DFT results

Calculations on a Ru atom (in C8H10O2Ru; bonded to 6 C, and to 2 Ru of the surface) of the adsorbed product of the step Ru(dmbd)(CO)3 → Ru(dmbd)(CO)2* + CO* (dmbd = 2,3-dimethylbutadiene) on (0001) face of ruthenium with 25% of its hcp hollows filled by oxygen in a 2×2 superstructure (coverage 0.99 per nm²) with r2SCAN on r2SCAN+rVV10 geometries (remark: the product may have lower forms) yield a Ru Bader charge (ground state) of 0.61 e, a Bader atomic charge q(Ru) in the core-hole final state, hole charge counted of 0.22 e and an adsorbate's uptake of Bader electrons in response to core ionisation (overstates the charge transfer) of 1.00.